Calculated properties

- Mg$_{2}$SiO$_{4}$ in P$\bar{3}$m1, tin at the silicon position (SnSi), site fraction 1/6: DD-r²SCANH calculated maximum gap around the Fermi energy 7.850 eV, calculated energy separation between the highest filled and lowest empty states 7.850 eV [experiment: undoped Mg2SiO4 (forsterite, olivine, Pnma): band gap 8.8 eV (approximate)]